Calculated properties

crystal	space group	system	method	remark	result	expt.
monoclinic InSe	-	sheet, thickness of 4 layers	HSE06@PBE	-	calculated smallest direct gap 1.956 eV	bulk InSe (layered): smallest direct gap = 1.42 eV (optical)
2H-AlP	-	-	rSCAN	doubtful: it includes the strain energy of another functional's geometry	ΔHf -0.8 eV atom⁻¹	AlP (F-43m): formation enthalpy = -164.5 kJ/mol, or -0.8525 eV/atom (298 K, relative to white phosphorus)
GeSi2N4	Pm	neutral Si vacancy (site 4 of 4), 28-site supercell, all Δμ = 0 relative to the elemental phases	PBE+D3(BJ)	doubtful: it includes the strain energy of another functional's geometry	formation enthalpy 11.7 eV	-
L10 MnGa	P4/mmm	(110) surface, 11.5 Å film	GGA-PBE	-	magnetic moment 1.4 Bohr magnetons per atom	-
LiSbSe2	P4/nmm	sheet, 1-layer-thick film	PBE+D3(BJ)	-	energy of cleavage 0.6 J/m2	-
Au2Ag	P-3m1	(0001) surface, 21.1 Å film	SevenNet-0 (machine-learned potential)	-	surface energy 0.5 J/m2	-
B2 AuZn	Pm-3m	neutral antisite Zn on the Au sublattice, calculated in a cell of 32 atoms	r2SCAN meta-GGA	-	average outward displacement of the defect's nearest neighbors 0.028 Å; maximum host-atom displacement 0.087 Å	-
rock-salt SrO	Fm-3m	(001) surface, 10.4 Å film	GGA-PBE	-	surface energy 0.5 J/m2	-